Computed values

Crystal, Space group, Case, Functional, Remark, Result
orthorhombic ordered NbTi3Si3.5Ge0.5, Pmmm, -, DFT-r2SCAN, -, calculated VBM–CBM gap 0.00 eV
orthorhombic Ni2Ru3, Immm, -, WC, doubtful: it includes the strain energy of another functional's geometry, ΔE_f 0.14 eV/atom
tetragonal zircon BiVO4, I41/amd, "+2.4% uniaxial strain along [110], other dimensions held", DFT (LDA), -, electron effective mass 1.21 m_0
tetragonal Ca3O9SnTi2, P4/mmm, in the Pb3Ti2SnO9 lattice, PBE0, -, calculated E_g^dir 4.508 eV